Simulation summary

When trigonal ordered Mg0.5Zn0.5O in P3m1 is calculated with DFT (PBE), the E − E(Pmn21) is 0.28 meV per atom.
We ran WC on tetragonal Cu2ZnSnS4 (copper zinc tin sulphide) in I-4 (remark: doubtful: it includes the strain energy of another functional's geometry) and found that its E − E(Pmn21) is -8.93 meV per atom.
When HGaO2 in P213 is calculated with DFT (r2SCAN), the E − E(Pmn21) is 102.0 meV per atom.
When tetragonal CdMnTe2 (cadmium manganese telluride) in P4/mmm is calculated with WC (remark: not the ground state; doubtful: it includes the strain energy of another functional's geometry), the E − E(Pmn21) is 53.95 meV per atom.
We ran PBE+D3(BJ) on Zn2SSe in P-4m2 and found that its E − E(Pmn21) is -3.24 meV per atom.
We ran WC on CuAu-I Al0.5Ga0.5As (remark: doubtful: it includes the strain energy of another functional's geometry) and found that its E − E(Pmn21) is -7.24 meV per atom.
When trigonal ordered Ga0.5Al0.5N in P3m1 is calculated with DFT (r2SCAN), the E − E(Pmn21) is 4.91 meV per atom.
When pyrite-type HInO2 (starting from the Pa-3 structure) is calculated with SevenNet-l3i5 (machine-learned potential), the E − E(Pmn21) is 44.20 meV per atom.
When orthorhombic CaMgF4 (calcium magnesium fluoride) in Cmc2_1 is calculated with DFT (PBE), the E − E(Pmn21) is -74.82 meV per atom.